| formula | space group | method | product of resistivity and electron mean free path along the least favourable axis [×10⁻¹⁶ Ω m²] |
|---|---|---|---|
| rhombohedral CuZnTe₂ | No. 160 | r2SCAN+rVV10 | 24.1 |